{"formula": "monoclinic P21/c Hf0.5Zr0.5O2 with 6.25% La substitution on the cation sublattice and, on the O sublattice, 1.56% charge-compensating plus 1.56% uncompensated vacancies", "case": "zero pressure, one Hf15Zr15La2O62 SQS", "xc": "DFT (r2SCAN)", "remark": "not checked against measurements", "mean static dielectric constant at fixed strain": 20.1, "ε∞ (mean)": 5.07, "lowest principal clamped static permittivity ε^S": 16.8, "intermediate principal component of the static permittivity tensor (clamped)": 20.8, "largest eigenvalue of the static dielectric tensor at fixed strain": 22.8}
{"formula": "rutile cell of 8 TiO2 formula units with 2 Ti replaced with Al and 1 O atom removed", "case": "lowest arrangement found, (110) film strained 50% of the way to the lattice of RuO2, space group Cm, the ideal rutile cell's axes a ≤ b, single domain at 0 K and fixed strain", "xc": "r2SCAN+rVV10 with PBEsol's Born charges and ε∞", "remark": "this method missed its lab check; undoped rutile TiO2 comes out much too soft", "isotropic average of the static dielectric tensor": 50.9, "out-of-plane ε(0)": 31.6, "total (electronic + ionic) dielectric constant along a": 31.1, "static permittivity in the b direction": 31.1, "static permittivity εc": 90.5}
{"formula": "monoclinic P21/c ZrO2 with 6.25% La substitution on the cation sublattice and, on the O sublattice, 1.56% charge-compensating plus 1.56% uncompensated vacancies", "case": "zero pressure, one Zr30La2O62 SQS", "xc": "hybrid DFT (HSE06)", "remark": "not checked against measurements", "mean static dielectric constant at fixed strain": 20.4, "ε∞ (mean)": 4.70, "lowest principal clamped static permittivity ε^S": 17.3, "intermediate principal component of the static permittivity tensor (clamped)": 21.1, "largest eigenvalue of the static dielectric tensor at fixed strain": 22.8}
{"formula": "perovskite-type SrZrO3", "case": "(001) thin film at a biaxial misfit strain of 0%, Pnma symmetry, a ≤ b in pseudocubic notation, single-domain state at 0 K, mechanically clamped", "xc": "DFT (PBEsol)", "remark": "not checked against measurements", "isotropic average of the static dielectric tensor": 38.6, "out-of-plane ε(0)": 38.1, "total (electronic + ionic) dielectric constant along a": 36.8, "static permittivity in the b direction": 41.0, "static permittivity εc": 38.2}
{"formula": "Zr-doped t-HfO2 (P42/nmc) at 75% of cation sites, with dopants filling successive neighbouring cation planes perpendicular to the polar-phase b axis", "case": "Zr24Hf8O64 supercell, cell shape and volume relaxed to zero stress", "xc": "DFT (PBEsol)", "remark": "the same calculation in r2SCAN+rVV10 missed its lab check", "mean static dielectric constant at fixed strain": 57.0, "lowest principal clamped static permittivity ε^S": 19.2, "intermediate principal component of the static permittivity tensor (clamped)": 74.4, "largest eigenvalue of the static dielectric tensor at fixed strain": 77.4}
{"formula": "SrTiO3–CaHfO3 perovskite superlattice with (111) orientation", "case": "1 and 1 cation planes in turn, stress-free, space group Pc, pseudocubic axes a ≤ b ≤ c, single domain at 0 K and fixed strain", "xc": "r2SCAN+rVV10 with PBEsol's Born charges and ε∞", "remark": "this method missed its lab check; the cell is polar, so this may be a frozen ferroelectric's response; omits the quantum motion that keeps real SrTiO3 non-polar", "isotropic average of the static dielectric tensor": 47.0, "static k value (out of plane)": 46.1, "total (electronic + ionic) dielectric constant along a": 49.9, "static permittivity in the b direction": 45.6, "static permittivity εc": 45.6}
{"formula": "Y,Ga-codoped polar orthorhombic (Pca2_1) Hf0.5Zr0.5O2 with Y on 3.12% and Ga on 3.12% of the cation sites and compensating vacancies on 1.56% of the O sites", "case": "zero pressure, one Hf15Zr15YGaO63 SQS", "xc": "hybrid DFT (HSE06)", "mean static dielectric constant at fixed strain": 23.3, "κ along the long axis a (static, fixed strain)": 19.9, "strain-clamped static dielectric constant εbb": 24.3, "static relative permittivity εr along the polar c-axis at constant strain": 25.7}
{"formula": "monoclinic (P21/c) ZrO2 with Sn on 6.25% of the cation sites", "case": "stress-free, one quasi-random Zr30Sn2O64 cell", "xc": "hybrid DFT (HSE06)", "mean static dielectric constant at fixed strain": 19.3, "lowest principal clamped static permittivity ε^S": 16.1, "intermediate principal component of the static permittivity tensor (clamped)": 19.9, "largest eigenvalue of the static dielectric tensor at fixed strain": 21.9}
{"formula": "Ce-doped m-ZrO2 (P21/c), 9.38 cat% Ce", "case": "zero pressure, one Zr29Ce3O64 SQS", "xc": "DFT (PBEsol)", "mean static dielectric constant at fixed strain": 21.9, "lowest principal clamped static permittivity ε^S": 18.4, "intermediate principal component of the static permittivity tensor (clamped)": 22.5, "largest eigenvalue of the static dielectric tensor at fixed strain": 24.6}
{"formula": "tetragonal (P42/nmc) ZrO2 with Mg on 9.38% of the cation sites and compensating vacancies on 4.69% of the O sites", "case": "stress-free, one quasi-random Zr29Mg3O61 cell", "xc": "DFT (PBEsol)", "remark": "the same calculation in r2SCAN+rVV10 missed its lab check", "mean static dielectric constant at fixed strain": 39.7, "lowest principal clamped static permittivity ε^S": 23.5, "intermediate principal component of the static permittivity tensor (clamped)": 46.5, "largest eigenvalue of the static dielectric tensor at fixed strain": 49.1}
{"formula": "Ti-doped m-ZrO2 (P21/c), 6.25 cat% Ti", "case": "in-plane cell vectors of the polar phase's (111) plane scaled by +1% biaxial strain, own orientation of lowest energy, one special quasi-random Zr30Ti2O64 cell", "xc": "r2SCAN+rVV10", "remark": "not checked against measurements", "mean static dielectric constant at fixed strain": 22.9, "static εzz at fixed strain, z along the film normal, the long axis at about 55° and the twofold axis at about 55° to z, and z within the obtuse angle": 24.5, "ε∞ (mean)": 5.18, "lowest principal clamped static permittivity ε^S": 19.4, "intermediate principal component of the static permittivity tensor (clamped)": 23.9, "largest eigenvalue of the static dielectric tensor at fixed strain": 25.3}
{"formula": "monoclinic (P21/c) ZrO2 with Gd on 6.25% of the cation sites and compensating vacancies on 1.56% of the O sites", "case": "stress-free, one quasi-random Zr30Gd2O63 cell", "xc": "DFT (r2SCAN)", "mean static dielectric constant at fixed strain": 19.9, "lowest principal clamped static permittivity ε^S": 16.9, "intermediate principal component of the static permittivity tensor (clamped)": 20.5, "largest eigenvalue of the static dielectric tensor at fixed strain": 22.2}
{"formula": "Ti-doped m-Hf0.5Zr0.5O2 (P21/c), 6.25 cat% Ti", "case": "in-plane cell vectors of the polar phase's (001) plane scaled by -2% biaxial strain, own orientation of lowest energy, one special quasi-random Hf15Zr15Ti2O64 cell", "xc": "DFT-LDA", "remark": "not checked against measurements", "mean static dielectric constant at fixed strain": 18.6, "static κ normal to the film at fixed strain, long axis out-of-plane, 2-fold axis in-plane": 15.5, "ε∞ (mean)": 5.32, "lowest principal clamped static permittivity ε^S": 15.2, "intermediate principal component of the static permittivity tensor (clamped)": 19.7, "largest eigenvalue of the static dielectric tensor at fixed strain": 21.0}
{"formula": "P21/c monoclinic phase of ZrO2 with Y dopants on 6.25% of cation sites and Ta co-dopants on 6.25%", "case": "zero pressure, one Zr28Y2Ta2O64 SQS", "xc": "hybrid DFT (HSE06)", "mean static dielectric constant at fixed strain": 19.7, "lowest principal clamped static permittivity ε^S": 16.4, "intermediate principal component of the static permittivity tensor (clamped)": 20.5, "largest eigenvalue of the static dielectric tensor at fixed strain": 22.2}
{"formula": "P21/c monoclinic HfO2 with cation-site La (6.25%) and anion-site F (3.12%)", "case": "zero pressure, one Hf30La2O62F2 SQS", "xc": "DFT-LDA", "mean static dielectric constant at fixed strain": 18.0, "lowest principal clamped static permittivity ε^S": 15.0, "intermediate principal component of the static permittivity tensor (clamped)": 18.5, "largest eigenvalue of the static dielectric tensor at fixed strain": 20.4}
{"formula": "tetragonal P42/nmc ZrO2 co-doped with Nb on 3.12% of cation sites and N on 1.56% of anion sites", "case": "zero pressure, one Zr31NbO63N SQS", "xc": "DFT (PBEsol)", "remark": "the same calculation in r2SCAN+rVV10 missed its lab check", "mean static dielectric constant at fixed strain": 51.9, "lowest principal clamped static permittivity ε^S": 19.9, "intermediate principal component of the static permittivity tensor (clamped)": 67.2, "largest eigenvalue of the static dielectric tensor at fixed strain": 68.6}